Simulation summary

| formula | space group | system | functional | result |
|---|---|---|---|---|
| AgZnInSe3 | Cm | - | Boltzmann equation in r2SCAN | relative coherence contribution to the lattice thermal conductivity at 300 K (BTE, r2SCAN) 5.00 %; ratio of maximum to minimum directional lattice thermal conductivity at 300 K from the Boltzmann transport equation with the r2SCAN functional 1.30; lattice contribution to the thermal conductivity along the least conducting axis at 300 K, calculated by solving the BTE with the r²SCAN functional 1.59 W/m·K; average phonon linewidth-to-frequency ratio at 300 K from the Boltzmann transport equation with r2SCAN 4.20 %; mean phonon thermal conductivity at 300 K calculated with the r2SCAN functional 1.79 W/m·K |
| MgHg2O3 | Cmc21 | (100) surface | r2SCAN meta-GGA | surface formation energy 0.58 J/m² |